Calculations on a free-standing (100) film of 6 cation layers cut from rutile (P42/mnm) TiO2 (2×2 cell, with 8 H2O taken up on each face per 54 Å² cell) with r2SCAN+rVV10 (remark: not checked against measurements; some molecules are loosely bound and turn easily; sensitive to the arrangement of H) yield a magnitude of the difference between its faces' vacuum levels of 0.02 eV and a change in ionisation energy from the bare film (from the bulk band edge, mean of both faces) of -1.47 eV.
Calculations on Si(100)-(2×1) with one Cl on each dimer atom and adsorbed C2H2 (coverage 0.85 per nm², intact) with r2SCAN+rVV10 (remark: at best metastable, as a reacted form is lower in r2SCAN+rVV10) yield a shortest nonbonded distance from adsorbate C to surface Cl of 3.57 Å, a largest change in C-C bond length on adsorption of 0.001 Å and a largest change in C-H bond length on adsorption of 0.001 Å.
Calculations on Re at a Σ3(110) twist GB in bcc Mo (one solute atom per 0.84 nm²) with r²SCAN (remark: not checked against measurements) yield a free-surface segregation energy from a substitutional site in bulk Mo (negative if bound) (solute at its most stable site on either fracture surface) of -0.01 eV.
With r²SCAN, we obtain for Fe at the Si position in ordered Ge0.25Si0.75 (space group No. 115) (an ordered alloy, on the 2g site with 2 Si + 2 Ge neighbours at a mean 2.38 Å) (remark: this charge state isn't settled; may be far off, from a poor partition) a Bader charge of the Fe atom (defect charge -1) of 0.36 e.
Calculations on the reaction Ir(chd)* + O* → Ir(cyclo[CH2CHCHCHCHCH])* + OH* on Ir(111) (chd: 1,3-cyclohexadiene) with RPBE//rev-vdW-DF2 yield an activation barrier from the separately adsorbed reactants of 1.38 eV.
Calculations on Co(i) migration in TaSi2 (space group No. 180) with optB86b-vdW on r2SCAN geometries (remark: not checked against measurements) yield a migration barrier (along [100]) of 2.62 eV, a migration barrier (in all three dimensions) of 2.73 eV and a solution energy at the highest saddle (against bulk Co) of 3.64 eV.
With transition-state theory on ωB97M-V//r2SCAN+rVV10, we obtain for the reaction C2H2N3* + H2O → triazole + OH* at a full inhibitor layer of 1,2,4-triazole (bound by triazole + OH* → C2H2N3* + H2O; 3.4 per nm²) on a-SiO2 with a surface OH coverage of 4.1 per nm² (1.45 nm² cell, gas at 10 Pa) (remark: r2SCAN+rVV10 missed its lab check on layers' densities and losses; one patch of a glass that a learned potential made; the loss may only thin the layer; the slab has a lower form) a log10 of the net rate per site in s⁻¹, ignoring competing reactions (150 °C) of 2.9, a log10 of the net rate per site in s⁻¹, ignoring competing reactions (250 °C) of 2.4, a log10 of the net rate per site in s⁻¹, ignoring competing reactions (350 °C) of 2.1 and a log10 of the net rate per site in s⁻¹, ignoring competing reactions (450 °C) of 1.9.
With r2SCAN molecular dynamics, we obtain for a recoiling C atom in SiC (space group F-43m) (bonded to 4 Si, 184-atom cell at 0 K, kicked about 3° off [100], 52° from pointing at a bonded neighbour, on a line that passes 0.2 Å from the C atom 4.3 Å ahead, one trajectory after a recoil of 18.8 eV) a distance of the struck atom from its site (at 2.59 fs) of 0.44 Å, a distance of the struck atom from its site (at 3.24 fs) of 0.55 Å, a distance of the struck atom from its site (at 5.26 fs) of 0.84 Å, a distance of the struck atom from its site (at 7.49 fs) of 1.13 Å, a distance of the struck atom from its site (at 10.99 fs) of 1.51 Å and a distance of the struck atom from its site (at 16.26 fs) of 2.03 Å.